DFT results

YCuMnGe2 (I-4m2), -0.75% uniaxial strain along [110] by DFT-PBEsol → magnetic moment per atom 0.61 Bohr magnetons per atom
half-Heusler TiRhBi by DFT (LDA) → computed energy gap 0.72 eV